Computed values

We ran WC on Zr4CoNi (I422) (remark: doubtful: it includes the strain energy of another functional's geometry) and found that its energy of mixing from Zr2Co and Zr2Ni in the I4/mcm structure is 0.425 meV/atom.